DFT results

compound & symmetry & method & D(E) averaged from about 0.2 eV below to about 0.2 eV above EF [states/eV per atom] \\
\hline
HfTiRu2 & Fm-3m & rSCAN & 0.193 \\